Calculated properties

transition-state theory on rev-vdW-DF2//r²SCAN+rVV10 predicts that the reaction Hf(MeCp)2Me(OMe) → C14H19HfO* + H* (by C-H scission; Hf(MeCp)2Me(OMe) = methoxo(methyl)bis(methylcyclopentadienyl)hafnium) at a full inhibitor layer of butanal (bound by butanal → C4H7O* + ½ H2; 4.0 per nm²) on bare (110) face of tungsten (A = 1.48 nm², P = 10 Pa) (remark: not checked against measurements; a product has no bond to the surface, and might desorb; with estimated vibrations) has a log10 of the reverse rate constant in s⁻¹ (250 °C) of 4.8.

transition-state theory on optB88-vdW//r²SCAN+rVV10 gives the reaction [CH3O]* + Hf(NMe2)4 → NMe2* + [CH3O]Hf(NMe2)3 (Hf(NMe2)4 = tetrakis(dimethylamido)hafnium) at a full inhibitor layer of trimethoxy(propyl)silane (bound by Si(nPr)(OMe)3 → SiC5H13O2* + CH3O*; 1.7 per nm²), less one molecule per cell, on clean TiN (100) facet (A = 1.78 nm², P = 10 Pa) (remark: not checked against measurements; from a constrained structure, not a true saddle; in the adsorbed product the ligand only bridges to the surface; its electronic state is in doubt; the constraint may raise the top; the products lie above the transition state; with estimated vibrations) a log10 of the reverse rate constant in s⁻¹ (250 °C) of 7.6.

transition-state theory on rev-vdW-DF2//r²SCAN+rVV10 predicts that the reaction [C2H5O]* + MoCl5 → Cl* + [C2H5O]MoCl4 at a full inhibitor layer of ethanol (bound by EtOH + OH* → C2H5O* + H2O; 5.4 per nm²) on amorphous Al2O3 with 7.2 OH per nm² (1.11 nm² cell, gas at 10 Pa) (remark: not checked against measurements; from a constrained structure, not a true saddle; in the adsorbed product the ligand only bridges to the surface; one patch of a glass that a learned potential made; the slab has a lower form; with estimated vibrations) has a log10 of the reverse rate constant in s⁻¹ (400 °C) of 3.2.

transition-state theory on HSE06-D3(BJ)//r²SCAN+rVV10 gives the reaction [C5H7O2]* + HfCp2Me2 → Me* + [C5H7O2]Hf(C5H5)2Me* (HfCp2Me2 = bis(cyclopentadienyl)dimethylhafnium) at a full inhibitor layer of acetylacetone (enol) (bound by Hacac + OH* → C5H7O2* + H2O; 3.3 per nm²), less one molecule per cell, on amorphous HfO₂ surface bearing 6.7 OH groups per nm² (A = 1.19 nm², P = 10 Pa) (remark: not checked against measurements; a product has no bond to the surface, and might desorb; an unconfirmed saddle; one patch of a glass that a learned potential made; with estimated vibrations) a log10 of the reverse rate constant in s⁻¹ (250 °C) of 3.8.

transition-state theory on ωB97M-V//r²SCAN+rVV10 predicts that the reaction B2H6 → B2H5* + H* (in which further bonds part too, opening one of the surface's Si-O bonds) on dried a-SiO₂ with strained, exposed Si sites and 1.4 free OH/nm² (A = 1.45 nm², P = 10 Pa) (remark: r2SCAN+rVV10 missed its lab check on sticking probabilities; one patch of a glass that a learned potential made; other bonds change too; the slab has a lower form) has a log10 of the reverse rate constant in s⁻¹ (250 °C) of -4.4.

transition-state theory on r²SCAN+rVV10 predicts that the reaction SiH3(NiPr2) → SiH2(NiPr2)* + H* (SiH3(NiPr2) = (diisopropylamino)silane) at a full inhibitor layer of aniline (bound by aniline → C6H6N* + ½ H2; 2.6 per nm²), less one molecule per cell, on bare (110) face of molybdenum (A = 1.54 nm², P = 10 Pa) (remark: not checked against measurements; from a constrained structure, not a true saddle; other bonds change too; the true top may be higher; with estimated vibrations) has a log10 of the reverse rate constant in s⁻¹ (250 °C) of 4.4.

transition-state theory on optB88-vdW//r²SCAN+rVV10 gives the reaction HfCp2Cl2 → Hf(C5H5)2Cl* + Cl* (HfCp2Cl2 = dichlorobis(cyclopentadienyl)hafnium) at a full inhibitor layer of acetic acid (bound by AcOH → C2H3O2* + ½ H2; 7.6 per nm²), less one molecule per cell, on bare (0001) face of ruthenium (A = 1.57 nm², P = 10 Pa) (remark: not checked against measurements; a product has no bond to the surface, and might desorb; an unconfirmed saddle; with estimated vibrations) a log10 of the reverse rate constant in s⁻¹ (250 °C) of -0.5.

transition-state theory on optB88-vdW//r²SCAN+rVV10 gives the reaction NMe3 → C3H9N* (in which the surface's N-Si bond parts; NMe3 = trimethylamine) on a-Si₃N₄ with 4.3 NH₂/nm² and 4.3 NH/nm² (A = 1.16 nm², P = 10 Pa) (remark: r2SCAN+rVV10 missed its lab check on sticking probabilities; its edge-sharing tetrahedra may be unusually reactive; one patch of a glass that a learned potential made; other bonds change too; the slab has a lower form) a log10 of the reverse rate constant in s⁻¹ (250 °C) of 2.2.

transition-state theory on r²SCAN+rVV10 predicts that the reaction [C5H9O2]* + HfCl4 → Cl* + [C5H9O2]HfCl3* at a full inhibitor layer of pivalic acid (bound by tBuCOOH → C5H9O2* + ½ H2; 3.4 per nm²) on bare (111) face of copper (A = 1.48 nm², P = 10 Pa) (remark: not checked against measurements; a chelated product may be lower; a product has no bond to the surface, and might desorb; from a constrained structure, not a true saddle; the top may be a constrained point on the way into the layer; with estimated vibrations) has a log10 of the reverse rate constant in s⁻¹ (250 °C) of 3.4.